Computed values

r²SCAN predicts that Ba<sub>2</sub>AcPaN<sub>4</sub> [P2/m, No. 10] has a permittivity at 633 nm (ε1) of 7.4 and a permittivity at 633 nm (ε2) of 2.5. HSE06 gives NaPbCd<sub>2</sub>Cl<sub>8</sub> [P2/m, No. 10] a theoretical least direct gap of 1.36 eV.